DFT results

Task: estimate the PBEsol result for zinc-blende AlN (+3.6% shear strain between [001] and [110]).
Answer: E_strain 7.585 meV per atom and τ_shear 6.436 GPa

Task: estimate the r2SCAN+D4 result for tetragonal sodium silver chloride NaAg₄Cl₅ (I4/mmm) (+0.75% uniaxial strain along [001]).
Answer: E_strain 0.183 meV per atom and tension-positive uniaxial stress 0.365 GPa

Task: estimate the r2SCAN result for Cd6Zn2SSe7 (P3m1) (+4.5% biaxial strain in the (0001) plane).
Answer: E_strain 28.35 meV per atom and avg. in-plane stress (+ = tension) 3.579 GPa

Task: estimate the PET-MAD-S 1.6 (machine-learned potential) result for rhombohedral Ag1 I6 In1 Na1 Y1 (R3) (-2% biaxial strain in the (0001) plane).
Answer: E_strain 2.257 meV per atom and avg. in-plane stress (+ = tension) -0.461 GPa

Task: estimate the r2SCAN result for monoclinic niobium arsenide NbAs₂ (C2/m) (+1% biaxial strain in the (001) plane).
Answer: E_strain 3.236 meV per atom and avg. in-plane stress (+ = tension) 2.805 GPa

Q: What does PET-MAD-S 1.6 (machine-learned potential) give for trigonal As1 B6 P2 Sb3 (P3m1) (-0.8% biaxial strain in the (10-10) plane)?
A: The E_strain is 1.897 meV per atom and the avg. in-plane stress (+ = tension) is -2.618 GPa.

Task: estimate the PBEsol result for InGa4P3Sb2 (R3m) (+1.5% biaxial strain in the (0001) plane).
Answer: E_strain 4.639 meV per atom and avg. in-plane stress (+ = tension) 1.978 GPa

Q: What does Stillinger-Weber (force field) give for rhombohedral S1 Se4 Zn5 (R3m) (-1.2% biaxial strain in the (11-20) plane)?
A: The E_strain is 2.375 meV per atom and the avg. in-plane stress (+ = tension) is -1.440 GPa.